DFT results

Within r2SCAN+rVV10, one Ne atom in fluorine-doped silicate glass (SiOF) with 7 at% F (Si36F8O68 supercell) (lowest-energy interstitial site of one cell, centre 2.93 Å from the nearest pristine host atom, shortest contact with the host Ne···O 2.94 Å, static configuration) (remark: the glass is a bond-switching model) is found to have a harmonic wavenumber of the guest with the glass held still (highest mode) of 80 cm-1, a harmonic wavenumber of the guest with the glass held still (2nd highest mode) of 60 cm-1 and a harmonic wavenumber of the guest with the glass held still (3rd highest mode) of 60 cm-1.
The reaction Zr* + 4 F* + 2 Hacac(g) → Zr vacancy + ZrF2(acac)2(g) + 2 HF(g) at a top Zr atom (originally bonded to 6 F) on β-ZrF4(100) (1.54 nm² cell) was studied in RPBE//r2SCAN+rVV10 (remark: r2SCAN+rVV10 missed its lab check on which materials etch), where its overall reaction energy per atom removed equals 0.96 eV.
Within PBEsol on r2SCAN geometries, the mean line of the regular Al atoms 3 to 5.5 Å from the metal in the amorphous Al2O3 in a stack of amorphous Al2O3 sandwiched between two W(110) electrodes (remark: one small model of the interface; the stack has a lower, rebuilt form; the frozen core made Al's shifts 12% off in test molecules) is found to have a standard deviation over atoms of the initial-state Al 2p shift of 0.36 eV.
initially clean diamond(100)-(2×1) with symmetric dimers after adsorption of 23.7 O atoms per nm² (1.01 nm² supercell) was studied in r2SCAN+rVV10 (remark: a rebuilt layer, which a real surface needn't reach; r2SCAN+rVV10's magnetism here may be an artefact), where its mean Bader charge before the modification (lifted surface C bonded to 3 O of the added atoms) equals -0.04 e and its mean Bader charge after the modification (lifted surface C bonded to 3 O of the added atoms) equals 2.29 e.
A Ni-on-Si substitution (Ni_Si) in 3C-silicon carbide (lowest-energy configuration for each charge state) was studied in HSE06 (remark: not checked against measurements), where its change in formation energy at a hydrostatic volume change of -1.5% (charge +1, Fermi level at the valence band top) equals 13 meV, its change in formation energy at a hydrostatic volume change of +1.5% (charge +1, Fermi level at the valence band top) equals -15 meV, its change in formation energy at -2% biaxial strain in the (001) plane in the most favourable orientation (charge +1, Fermi level at the valence band top) equals -95 meV, its change in formation energy at +2% biaxial strain in the (001) plane in the most favourable orientation (charge +1, Fermi level at the valence band top) equals 26 meV and its change in formation energy at -1% strain under uniaxial stress along [110] in the most favourable orientation (charge +1, Fermi level at the valence band top) equals 30 meV.
Within RPBE//rev-vdW-DF2, SiH4(a) + Br(a) → SiH3(a) + HBr(a) on Mo3Si(110) (Si-terminated) (remark: not checked against measurements) is found to have a reaction energy (each species adsorbed separately) of 1.10 eV.
Within B2GP-PLYP-D3(BJ)//ωB97X-D3(BJ), the gas-phase ion-pair process e⁻ + RhH(PF3)3 → RhH(PF3)2⁺ + PF3⁻ + e⁻ (remark: not checked against measurements) is found to have a thermochemical threshold energy at 0 K of 10.40 eV.
the gas-phase reaction AlHEt2 → AlEt2 + H was studied in PBE0-D3(BJ), where its Al-H distance to the leaving ligand in the reactant equals 1.596 Å, its total Wiberg-Mayer bond order to the leaving ligand equals 0.91, its relaxed force constant of the bond that breaks equals 200 N/m, its Bader charge on the leaving ligand in the reactant equals -0.75 e and its electronic dissociation energy to unrelaxed fragments equals 348 kJ/mol.
Within r2SCAN+rVV10, AlMe3/Si(110):H with one H on every top Si atom (molecularly adsorbed at 0.80 per nm²) is found to have a deformation energy of the surface of 0.02 eV, a deformation energy of the adsorbate of 0.06 eV, an interaction energy of the deformed adsorbate and surface of -0.53 eV and a nonlocal dispersion term of the adsorption energy of -0.26 eV.
Within scalar-relativistic MP2, the isolated neutral Ru–Lu diatomic system (lowest-lying state found, central collision (b = 0), energy in the centre-of-mass frame) (remark: not checked against measurements; far from CCSD(T), as second order isn't enough) is found to have a distance of closest approach (at 30 eV) of 1.343 Å.
Within harmonic transition-state theory on r2SCAN+rVV10//rev-vdW-DF2, the surface reaction cyclo[CH(SiH2)CHCHCHCH]* → (C5H5)* + SiH2* over the Si-terminated (111) plane of NiSi2 (remark: the same calculation in rev-vdW-DF2 missed its lab check on barriers) is found to have a log10 of the forward rate constant in s⁻¹ (200 °C) of 0.3, a log10 of the forward rate constant in s⁻¹ (300 °C) of 2.9, a log10 of the forward rate constant in s⁻¹ (400 °C) of 4.6 and a log10 of the backward rate constant in s⁻¹ (300 °C, per site at unit coverages) of 4.9.
Pd migration along the Σ5 (310)[001] symmetric tilt grain boundary in fcc Au was studied in RPBE (remark: the same calculation in r2SCAN missed its lab check; may depend on the cell's width), where its activation energy in the easiest direction minus the bulk's equals -0.40 eV and its activation energy in the easiest direction minus the bulk's, plus the segregation energy equals -0.37 eV.
the gas-phase reaction W2O2Cl8 → 2 WOCl4 was studied in r2SCAN-D4//PBE0-D3(BJ) (remark: not checked against measurements), where its dissociation enthalpy at 298 K equals 33.5 kJ/mol.
Within r2SCAN+rVV10, tetrakis(dimethylamido)hafnium adsorbed on a full inhibitor layer of (dimethylamino)dimethyl(octyl)silane (bound by SiMe2(nOct)(NMe2) → SiC12H28N* + ½ H2; 1.3 per nm²) on clean Cu(111) (surface cell area 1.48 nm²) is found to have a shortest distance from the molecule's H to an inhibitor's H of 2.13 Å, a height of the precursor's Hf above the undisturbed layer's top heavy atom of 1.8 Å and a net Bader charge of the adsorbed molecule of 0.02 e.
The reaction O-[C3H9Si]* + Ru(acac)2(CO)2 → O-Ru(acac)(CO)2* + [C3H9Si]acac (Ru(acac)2(CO)2 = bis(acetylacetonato)dicarbonylruthenium) at a full inhibitor layer of (dimethylamino)trimethylsilane (bound by SiMe3(NMe2) + H* → SiC3H9* + C2H7N; 2.8 per nm²) on a-SiO2 (4.1 OH/nm²) (supercell area 1.45 nm², p_gas = 10 Pa) was studied in transition-state theory on rev-vdW-DF2//r2SCAN+rVV10 (remark: not checked against measurements; from a constrained structure, not a true saddle; one patch of a glass that a learned potential made; the final products' energy is unknown; the slab has a lower form; with estimated vibrations), where its log10 of the net rate per site in s⁻¹, ignoring competing reactions (150 °C) equals -44.0, its log10 of the net rate per site in s⁻¹, ignoring competing reactions (250 °C) equals -36.4 and its log10 of the net rate per site in s⁻¹, ignoring competing reactions (350 °C) equals -31.2.
Within r2SCAN+rVV10, a free-standing (001) film of 6 cation layers cut from θ (C2/m) Al2O3 (indexed on a 11.8 × 2.9 × 5.6 Å cell, 2×1 cell, with 2 NH3 taken up on each face per 34 Å² cell) (remark: not checked against measurements) is found to have a mean bond length of NH2 bound to 1 cation (at the surface) of 1.84 Å, a mean Bader charge of NH2 bound to 1 cation (at the surface) of -0.76 e, a mean bond length of O bound to 3 cations (at the surface) of 1.78 Å, a mean Bader charge of O bound to 3 cations (at the surface) of -1.66 e, a mean bond length of O bound to 4 cations (at the surface) of 1.93 Å and a mean Bader charge of O bound to 4 cations (at the surface) of -1.68 e.
Cleavage fracture on (110) planes in BaF2 (barium fluoride) (No. 225) (fluorite structure, cleaved between atomic layers 2.19 Å apart, both surfaces terminated by Ba and F) was studied in r²SCAN (remark: not checked against measurements), where its relaxed work of separation (both faces together, in the 1×1 cell) equals 1.001 J/m², its rigid work of separation (both faces together, unrelaxed) equals 1.152 J/m², its peak traction (in rigid separation) equals 7.54 GPa, its opening at the peak traction equals 0.55 Å and its rigid work of separation per broken bond equals 0.24 eV.
Within LAK on r2SCAN geometries, an O atom (bonded to 4 In; 3.08 Å from the defect) at an O vacancy holding two H (charge +2; as one H on metal and a hydroxyl; the missing O was bonded to 3 In and 1 Zn; nearest metals Zn at 1.8 Å, In at 2.1 Å, In at 2.4 Å, In at 2.4 Å and Ga at 3.8 Å) in amorphous indium gallium zinc oxide with an atomic ratio of In:Ga:Zn = 2:1:1 (remark: such values missed their lab check; a learned potential made the glass) is found to have a quadrupole coupling C_Q of ¹⁷O of -2.63 MHz.
Within DD-RSH-CAM, a B-on-C substitution (B_C) in Si2CN4 (silicon carbodiimide nitride) (No. 41) (remark: a lower state may be missing; this method missed its lab check) is found to have a transition level above valence band (+1/0) of 0.63 eV, a transition level below conduction band (+1/0) of 6.84 eV, a transition level above valence band (0/-1) of 2.59 eV and a transition level below conduction band (0/-1) of 4.88 eV.
near-interface B_Si with added H in a-SiO2/a-InGaZnO4 (model 2) (3.0 Å from interface 1 on the amorphous SiO2 side) was studied in r²SCAN (remark: one site in one model; this method missed its lab check), where its O-H bond length (charge state 0) equals 0.960 Å, its harmonic O-H stretch wavenumber (charge state 0) equals 3848 cm-1, its anharmonic O-H stretch wavenumber (charge state 0) equals 3683 cm-1, its harmonic O-D stretch wavenumber (charge state 0) equals 2801 cm-1 and its anharmonic O-D stretch wavenumber (charge state 0) equals 2713 cm-1.
Interstitial Ag (Ag_i) in beta-silicon nitride (No. 176) (overall spin moment 0 μB when the defect charge is +1, 1 μB when it is 0) was studied in r²SCAN, where its mass-weighted displacement ΔQ between the charge states (+1/0) equals 1.20 amu^½ Å and its largest displacement of an atom between the charge states (+1/0) equals 0.14 Å.
Si(NC4H8)⁺ → Si⁺ + NC4H8 (gas phase) (ligand: pyrrolidino) was studied in ωB97M-V//ωB97X-D3(BJ) (remark: not checked against measurements), where its dissociation energy at 0 K equals 5.69 eV.
Within rev-vdW-DF2, the reaction Ti(CH3CH(CH3)O)2* + H* → Ti(CH3CH(CH3)O)* + CH3CH(CH3)OH* on Si-terminated C54-TiSi2(111) (remark: this method missed its lab check; the saddle is only one stage's, and another may be higher; DFT didn't follow the whole path) is found to have an activation barrier from the separately adsorbed reactants of 1.23 eV.
Within rev-vdW-DF2, the dissociation of adsorbed C2H5 into adsorbed CH3CH and H on the Al/Ni-terminated NiAl(110) surface (remark: not checked against measurements) is found to have a reaction energy (each species adsorbed separately) of 0.35 eV.
Within r2SCAN+rVV10, an unsupported 5-cation-layer HfO2 (111) slab cleaved from the monoclinic P21/c phase (substitutional NH on O sites, 2 per side per 49 Å² cell) (remark: not checked against measurements) is found to have an effective coordination number in cation layer 1 (counted from the surface, mean of both faces) of 5.6, an effective coordination number in cation layer 2 (counted from the surface, mean of both faces) of 6.8 and an effective coordination number in cation layer 3 (counted from the surface, mean of both faces) of 6.7.
Within r2SCAN+rVV10, the reaction Ru(EtCp)2 → C14H17Ru* + H* (by C-H scission; Ru(EtCp)2 = bis(ethylcyclopentadienyl)ruthenium) at a full inhibitor layer of iodoethane (bound by EtI → C2H4* + I* + ½ H2; 2.5 per nm²), less one molecule per cell, on clean Ru(0001) (surface cell area 1.57 nm²) is found to have a Bader charge of the reacting Ru atom at the transition state of 0.06 e, a Bader charge of the reacting C atom at the transition state of -0.29 e and a Bader charge of the reacting H atom at the transition state of 0.00 e.
Within r2SCAN+rVV10, Al-substituted Pbca HfO2 (antipolar orthorhombic), Al/(all cations) = 6.25%, compensating O vacancy site fraction = 1.56% (-3% biaxial strain relative to the polar phase's (111) plane, lowest-energy orientation for this phase, one Hf30Al2O63 SQS cell) is found to have an effective coordination number of Al of 5.5, a mean bond length of Al of 1.932 Å, an effective coordination number of Hf of 6.7, a mean bond length of Hf of 2.105 Å, an effective coordination number of O of 3.4 and a mean bond length of O of 2.092 Å.
Within RPBE ΔSCF on r2SCAN+rVV10 geometries, a C atom (bonded to 2 H, C and Al; one of 2 alike) of intact adsorbed AlEt3 on clean CoSi2(111) surface with Si–Co–Si trilayer termination (at a coverage of 0.91/nm²) (remark: its lab check passed, but had no case like this; at best metastable, as a reacted form is lower) is found to have a core-level C 1s binding energy (from the Fermi level, calibrated to one measured line) of 282.92 eV.
the reaction SiBr3(g) → SiBr2(g) + Br(g) was studied in ωB97M-V//ωB97X-D3(BJ) (remark: not checked against measurements), where its bond dissociation energy at 0 K equals 1.99 eV.
Within HSE06 (relaxed in HSE06), substitutional hydrogen on an oxygen site, H_O, in amorphous indium tin zinc oxide (In:Sn:Zn = 3:1:2) (site average, EF at the conduction-band edge, referenced to ½O2 and ½H2) (remark: a learned potential made the glass; not checked against measurements; some of its traps are shallow in r2SCAN, and may ionise in a larger cell) is found to have a formation energy (charge -1) of 4.55 eV.
Within r²SCAN, a Ga atom (bonded to 4 O; 3.41 Å from the defect) at an O vacancy (charge 0; the missing O was bonded to 1 In, 1 Ga and 2 Zn; nearest metals Ga at 1.5 Å, Zn at 1.8 Å, In at 2.3 Å, Zn at 2.6 Å and Ga at 3.4 Å) in amorphous InGaZnO4 (cooled at 270 K/ps) (remark: such values missed their lab check; a learned potential made the glass; the structure isn't a minimum in HSE06; includes a lasting rearrangement of the glass) is found to have a quadrupole coupling C_Q of ⁷¹Ga of 20.7 MHz and a field-gradient asymmetry η of 0.34.
Within r²SCAN, Mo on Ga's site in β-Ga2O3 (C2/m) (on the 4i site with 4 O neighbours at a mean 1.85 Å) is found to have a distance from the Mo atom to its nearest neighbour, O (charge +3) of 1.76 Å, a displacement of the Mo atom from the lattice site (charge +3) of 0.02 Å, a distance from the Mo atom to its nearest neighbour, O (charge +2) of 1.80 Å, a displacement of the Mo atom from the lattice site (charge +2) of 0.27 Å, a distance from the Mo atom to its nearest neighbour, O (charge +1) of 1.87 Å and a displacement of the Mo atom from the lattice site (charge +1) of 0.32 Å.